Calculated properties

Ca1 Cl6 Cs2 Pu1 in Fm-3m, no. 225 by r²SCAN+rVV10 -> nearest neighbours (Ca–Cl) 2.68 Å, nearest neighbours (Pu–Cl) 2.80 Å, nearest neighbours (Cs–Cl) 3.87 Å
Cs2CuAuF8 in Immm by r²SCAN+U -> volume 17.9 Å³/atom
CaV3O7 in Pnma by r²SCAN+U -> shear modulus 39.0 GPa, Young's modulus 95.7 GPa, Poisson ratio 0.23, density 3.53 g/cm³, hydrostatic bulk modulus 41.7 GPa, universal anisotropy index 2.7
Co1 Fe1 Rh1 in I4mm, no. 107 by r²SCAN+SOC -> magnetic anisotropy constant -1.04 MJ/m³, magnetic anisotropy energy -0.12 meV per magnetic atom, spin magnetisation 1.86 T